r2SCAN+D3(BJ) gives Rb2Na2TiSe4 (C222) a hole effective mass (harmonic mean over directions) of 1.208 m_0 and an ω_max(Γ) of the simulation cell of 351.1 cm⁻¹. PBEsol gives Pb2AlNbO6 (No. 225) a hole effective mass (harmonic mean over directions) of 0.424 m_0, a Hill-averaged shear modulus GH of 95.47 GPa, a Hill-averaged Young's modulus of 244.4 GPa, an elastic constant C11 of 291.8 GPa, an elastic constant C12 of 131.8 GPa and an elastic constant C44 of 107.5 GPa. PBEsol predicts that ordered Cs0.5Na0.5LiSe (No. 99) has a hole effective mass (harmonic mean over directions) of 0.872 m_0, a Hill-averaged shear modulus GH of 9.28 GPa, a Hill-averaged Young's modulus of 24.24 GPa, an elastic constant C11 of 48.80 GPa and an elastic constant C12 of 2.92 GPa. r2SCAN predicts that CsNa2As (No. 166) has a hole effective mass (harmonic mean over directions) of 0.341 m_0. LDA gives ordered Mg0.25Cd0.25Zn0.5O (No. 25) (remark: doubtful) a hole effective mass (harmonic mean over directions) of 0.606 m_0. r2SCAN+D3(BJ)-ATM predicts that BiSb3O2Se4 (No. 8) has a hole effective mass (harmonic mean over directions) of 0.516 m_0. PBEsol predicts that Li2ZnI4 (Cmmm) has a hole effective mass (harmonic mean over directions) of 0.661 m_0, a Hill-averaged shear modulus GH of 12.11 GPa, a Hill-averaged Young's modulus of 29.93 GPa, a Poisson's ratio from the Hill-averaged bulk and shear moduli of 0.236 and a polycrystalline longitudinal sound velocity of 2.676 km s⁻¹. PBEsol gives KRbZrClI3Br2 (P1) (remark: doubtful) a hole effective mass (harmonic mean over directions) of 1.085 m_0. HLE17 predicts that AuNCO (No. 63) (remark: doubtful) has a hole effective mass (harmonic mean over directions) of 1.197 m_0. r2SCAN predicts that Y3Sc2Ga2N7 (No. 166) has a hole effective mass (harmonic mean over directions) of 0.658 m_0. BEEF-vdW gives BaPb2O3 (C2/c) a hole effective mass (harmonic mean over directions) of 0.762 m_0. PBEsol gives CsNaMgSe2 (I-4m2) a hole effective mass (harmonic mean over directions) of 1.280 m_0, a Hill-averaged shear modulus GH of 11.48 GPa, a Hill-averaged Young's modulus of 29.04 GPa, an elastic constant C11 of 45.92 GPa and an elastic constant C12 of 12.13 GPa.